Calculated properties

The reaction Ru(dmpd)* + H2 → RuH* + Hdmpd on methylated amorphous SiO2 (a model of SiOCH), with 2.8 Si-CH3 and 1.4 OH per nm², carrying the product of O-H* + Ru(dmpd)2 → O-Ru(dmpd)* + Hdmpd (1.45 nm² cell, gas at 10 Pa) was studied in transition-state theory on HSE06-D3(BJ)//r²SCAN+rVV10 (remark: not checked against measurements; a spin crossing wasn't calculated; one patch of a glass that a learned potential made; the precursor's own reaction is doubtful; the slab may have a lower form), where its Arrhenius activation energy at 250 °C, relative to the adsorbed state equals 0.33 eV, its decadic logarithm of the rate coefficient in s⁻¹ for reaction out of the adsorbed state at 250 °C equals 9.4, its log10(k_−1/s⁻¹) for the reverse step at 250 °C equals 11.7 and its log10(r$_{fwd}$ / s⁻¹) per site at 250 °C, reverse reaction neglected equals 3.5.
Within transition-state theory on HSE06-D3(BJ)//r²SCAN+rVV10, the reaction O-H* + HfCl4 → O-HfCl3* + HCl at a full inhibitor layer of aniline (bound by aniline + NH2* → C6H6N* + NH3; 3.8 per nm²), less one molecule per cell, on amine-functionalized monoclinic HfO$_2$(001) bearing 3.8 bridging NH$_2$ and 3.8 bridging OH groups per square nanometer (supercell area 1.06 nm², p$_{gas}$ = 10 Pa) (remark: not checked against measurements; from a constrained structure, not a true saddle; the products lie above the transition state; the slab has a lower form; with estimated vibrations) is found to have an Arrhenius activation energy at 250 °C, relative to the adsorbed state of 1.15 eV, a decadic logarithm of the rate coefficient in s⁻¹ for reaction out of the adsorbed state at 250 °C of 2.5 and a log10 of the reactive sticking coefficient at 250 °C of 0.0.